Crystal, System, Functional, Remark, Result
(110) face of bare tantalum, "ordered monolayer of the thiol C6H5F9S (R-SH → RS* + ½ H2, R = 1H,1H,2H,2H-perfluorohexyl), coverage 3.26 molecules nm⁻², 1 per surface cell", BEEF-vdW on rev-vdW-DF2 geometries, this kind of calculation missed its lab check; such changes were mostly too negative, work function shift ΔΦ on coating 0.01 eV
(111) face of bare nickel, "ordered monolayer of the carboxylic acid C9H18O2 (R-COOH → RCOO* + ½ H2, R = octyl), coverage 4.81 molecules nm⁻², 1 per surface cell", optB88-vdW on rev-vdW-DF2 geometries, this kind of calculation missed its lab check; such changes were mostly too negative; noisy by about 0.05 eV, work function shift ΔΦ on coating -1.45 eV
"bare WC(0001), ending in W", "ordered monolayer of the thiol C10H5F17S (R-SH → RS* + ½ H2, R = 1H,1H,2H,2H-perfluorodecyl), coverage 3.42 molecules nm⁻², 1 per surface cell", optB88-vdW on rev-vdW-DF2 geometries, this kind of calculation missed its lab check; such changes were mostly too negative; noisy by about 0.05 eV, work function shift ΔΦ on coating -0.67 eV
(111) face of bare aluminum, "ordered monolayer of the thiol C6H5F9S (R-SH → RS* + ½ H2, R = 1H,1H,2H,2H-perfluorohexyl), coverage 3.63 molecules nm⁻², 1 per surface cell", r²SCAN+rVV10 on rev-vdW-DF2 geometries, this kind of calculation missed its lab check; such changes were mostly too negative; a thicker slab binds a little more weakly, work function shift ΔΦ on coating 0.76 eV
bare rutile TiO2(110), "ordered monolayer of the sulfonic acid C18H38O3S (R-SO3H → RSO3* + H*, R = octadecyl, H* on a surface anion), 5.23 molecules per nm², 2 per cell", rev-vdW-DF2, "this kind of calculation missed its lab check; sensitive to the slab's thickness; such changes were mostly too negative; not every molecule is bonded to the surface; protons moved, so the layer isn't quite the equation's product", "work function shift ΔΦ on coating (vacuum-level step, excluding band bending) -0.99 eV"
(10-10) face of bare ruthenium, "ordered monolayer of the thiol C8H18S (R-SH → RS* + ½ H2, R = octyl), coverage 3.49 molecules nm⁻², 2 per surface cell", optB88-vdW on rev-vdW-DF2 geometries, this kind of calculation missed its lab check; such changes were mostly too negative; noisy by about 0.05 eV, work function shift ΔΦ on coating -0.89 eV
bare Mo(110), "ordered monolayer of the alcohol C4H10O (R-OH → RO* + ½ H2, R = butyl), 3.58 molecules per nm², 1 per cell", BEEF-vdW on rev-vdW-DF2 geometries, this kind of calculation missed its lab check; such changes were mostly too negative, work function shift ΔΦ on coating -1.58 eV
bare β-Ga2O3(010), "ordered monolayer of the alcohol C4H10O (R-OH → RO* + H*, R = butyl, H* on a surface anion), 4.37 molecules per nm², 3 per cell", optB88-vdW on rev-vdW-DF2 geometries, this kind of calculation missed its lab check; such changes were mostly too negative; includes a rearrangement of the surface, "work function shift ΔΦ on coating (vacuum-level step, excluding band bending) -1.26 eV"
(110) face of bare copper, "ordered monolayer of the phosphonic acid C18H39O3P (R-PO(OH)2 → RPO3H* + ½ H2, R = octadecyl), coverage 4.46 molecules nm⁻², 2 per surface cell", r²SCAN+rVV10 on rev-vdW-DF2 geometries, this kind of calculation missed its lab check; such changes were mostly too negative; a thicker slab binds a little more weakly, work function shift ΔΦ on coating -0.44 eV
bare NiAl(110), "ordered monolayer of the phosphonic acid C11H25O3P (R-PO(OH)2 → RPO3H* + ½ H2, R = undecyl), 3.46 molecules per nm², 2 per cell", rev-vdW-DF2, this kind of calculation missed its lab check; such changes were mostly too negative, work function shift ΔΦ on coating -1.67 eV
bare m-ZrO2(-111) surface, "ordered monolayer of the alcohol C10H5F17O (R-OH → RO* + H*, R = 1H,1H,2H,2H-perfluorodecyl, H* on a surface anion), coverage 3.38 molecules nm⁻², 3 per surface cell", rev-vdW-DF2, "this kind of calculation missed its lab check; such changes were mostly too negative; protons moved, so the layer isn't quite the equation's product", "work function shift ΔΦ on coating (vacuum-level step, excluding band bending) 0.01 eV"
(111) face of bare silver, "ordered monolayer of the alkyne C8H6 (R-C≡CH → RCC* + ½ H2, R = phenyl), coverage 3.97 molecules nm⁻², 2 per surface cell", rev-vdW-DF2, this kind of calculation missed its lab check; such changes were mostly too negative, work function shift ΔΦ on coating -1.20 eV
(111) face of bare gold, "ordered monolayer of the phosphonic acid C6H7O3P (R-PO(OH)2 → RPO3* + H2, R = phenyl), coverage 3.92 molecules nm⁻², 2 per surface cell", rev-vdW-DF2, this kind of calculation missed its lab check; such changes were mostly too negative; without the herringbone reconstruction, work function shift ΔΦ on coating -0.20 eV
"bare tetragonal SrTiO3(001), TiO2-ended", "ordered monolayer of C6H6O (R-OH → RO* + H*, R = phenyl, H* on a surface anion), coverage 2.2 molecules nm⁻², 2 per surface cell", r²SCAN+rVV10 on rev-vdW-DF2 geometries, this kind of calculation missed its lab check; such changes were mostly too negative, "work function shift ΔΦ on coating (vacuum-level step, excluding band bending) 0.20 eV"
"bare CoSi2(111), ending in a Si-Co-Si trilayer", "ordered monolayer of the thiol C4H10S (R-SH → RS* + ½ H2, R = butyl), coverage 4.1 molecules nm⁻², 2 per surface cell", r²SCAN+rVV10 on rev-vdW-DF2 geometries, this kind of calculation missed its lab check; such changes were mostly too negative, work function shift ΔΦ on coating -1.95 eV
adsorbate-free MgO(100), "ordered monolayer of the alcohol C4H10O (R-OH → RO* + H*, R = butyl, H* on a surface anion), coverage 3.79 molecules nm⁻², 1 per surface cell", optB88-vdW on rev-vdW-DF2 geometries, "this kind of calculation missed its lab check; such changes were mostly too negative; protons moved, so the layer isn't quite the equation's product", "work function shift ΔΦ on coating (vacuum-level step, excluding band bending) -0.38 eV"
(111) face of bare platinum, "ordered monolayer of the thiol C11H25NS (R-SH → RS* + ½ H2, R = 11-aminoundecyl), coverage 3.75 molecules nm⁻², 1 per surface cell", r²SCAN+rVV10 on rev-vdW-DF2 geometries, this kind of calculation missed its lab check; such changes were mostly too negative, work function shift ΔΦ on coating -1.88 eV
clean alpha-Al2O3 (1-102), "ordered monolayer of the phosphonic acid C12H27O3P (R-PO(OH)2 → RPO3H* + H*, R = dodecyl, H* on a surface anion), coverage 4.11 molecules nm⁻², 1 per surface cell", rev-vdW-DF2, this kind of calculation missed its lab check; such changes were mostly too negative, "work function shift ΔΦ on coating (vacuum-level step, excluding band bending) -1.14 eV"
adsorbate-free GaN(10-10), "ordered monolayer of the carboxylic acid C8H8O2 (R-COOH → RCOO* + H*, R = benzyl, H* on a surface anion), coverage 4.06 molecules nm⁻², 2 per surface cell", optB88-vdW on rev-vdW-DF2 geometries, this kind of calculation missed its lab check; such changes were mostly too negative, "work function shift ΔΦ on coating (vacuum-level step, excluding band bending) -0.79 eV"
(111) face of bare rhodium, "ordered monolayer of the carboxylic acid C12H22O2 (R-COOH → RCOO* + ½ H2, R = undec-10-enyl), coverage 5.36 molecules nm⁻², 1 per surface cell", rev-vdW-DF2, this kind of calculation missed its lab check; such changes were mostly too negative, work function shift ΔΦ on coating -1.40 eV
adsorbate-free AlN(10-10), "ordered monolayer of the sulfonic acid C8H18O3S (R-SO3H → RSO3* + H*, R = octyl, H* on a surface anion), coverage 2.59 molecules nm⁻², 2 per surface cell", BEEF-vdW on rev-vdW-DF2 geometries, this kind of calculation missed its lab check; such changes were mostly too negative, "work function shift ΔΦ on coating (vacuum-level step, excluding band bending) -0.25 eV"